Simulation summary

According to PBEsol, the band of the Si-O stretch of OH bonded to Si (mixed with the motion of the slab's own bonds; bend of OH bonded to Hf and Si; 5 modes per cell) at the reacting site after the step O-H* + Hf(OMe)4 → O-Hf(OMe)3* + MeOH on (101) surface of α-cristobalite SiO₂ with 4.9 Q³ silanols/nm² (supercell cross-section 1.6 nm²) (remark: the product may have lower forms) has a mean bond distance of the stretching bonds of 1.625 Å.